RPBE//rev-vdW-DF2 gives cyclo[CCHCHCHCHCH]_ad + O_ad → cyclo[CCCHCHCHCH]_ad + OH_ad on the (321) surface of Mo (remark: not checked against measurements) a reaction energy with each species adsorbed separately of 0.07 eV.